DFT results

compound & space group & system & functional & remark & surface formation energy [J/m²] \\
\hline
YGa$_{3}$(111) & Pm-3m, no. 221 & 14.6 Å thick layer & LDA & doubtful: it includes the strain energy of another functional's geometry & 1.2 \\
TiW2NbO8 & Imm2 & (010) surface, 6.9 Å film & TM & doubtful: it includes the strain energy of another functional's geometry & 1.2 \\